1. CaReF6 (R-3m), with the lattice vectors of SrReF6: r2SCAN net magnetization 0.38 μB per atom
2. Mg3ZnSn2O8 (R-3m): r2SCAN lowest zone-centre optic mode frequency (negative when imaginary) 147.4 cm-1, average ε∞ 3.797, zero-frequency electronic refractive index (directional average) 1.948
3. SrW2O6 (C2/m), -1.5% biaxial strain in the (001) plane, other dimensions held: r2SCAN (remark: without LO-TO splitting) ω_max(Γ) 792 cm-1
4. aluminum nitride (AlN): PET-OMat-S+D3(BJ) (machine-learned potential) direction-averaged lattice contribution to the thermal conductivity at 300 K 322.2 W/m·K, basal-plane (⊥ c) lattice thermal conductivity at T = 300 K 329.3 W/m·K, c-axis κ_lat at 300 K 308.0 W/m·K, Tr(κL)/3 at 300 K with zero isotopic mass variance 322.6 W/m·K; vs lab value: thermal conductivity = 2.85 W/(cm K), or 285 W/(m K) (wurtzite, 300 K, highest measured value), thermal conductivity = 285 W/(m K) (hexagonal)
5. MgHgZnSSe2 (Cc): LDA conduction-band effective mass 0.10 m₀
6. Hg4Zn4S7Se (P3m1): MN15 calculated minimum vertical band gap 2.079 eV
7. Ga2AlP2As (Imm2): r2SCAN lowest zone-centre optic mode frequency (negative when imaginary) 103.2 cm-1, direction-averaged lattice contribution to the thermal conductivity at 300 K 42.38 W/m·K, Tr(κL)/3 at 300 K with zero isotopic mass variance 43.42 W/m·K
8. ScIn2N3 (P-3m1): SOGGA c13 104.1 GPa, c33 357.5 GPa, c44 95.14 GPa, Poisson's ratio (Voigt–Reuss–Hill average) 0.257, vL (polycrystal) 6.864 km s⁻¹, shear sound speed (polycrystalline) 3.926 km s⁻¹
9. KTaO3 (Pm-3m), -2% uniaxial strain along [111]: r2SCAN lowest zone-centre optic mode frequency (negative when imaginary) 49.34 cm-1
10. Zr2Ta2CoIrSi4 (C222): HSE06 net magnetization 0.33 μB per atom
11. cesium silver bismuth bromide double perovskite: PET-OMat-S (machine-learned potential) V/N 37.8 Å3/atom
12. Ru5Ni (P4/mmm): HSE06 electronic density of states near the Fermi level (within about 0.2 eV) 0.827 states/eV per atom, Voigt–Reuss–Hill shear modulus 190.3 GPa, modulus of elasticity (Hill average) 478.0 GPa, c11 616.6 GPa, c12 135.0 GPa, c13 244.5 GPa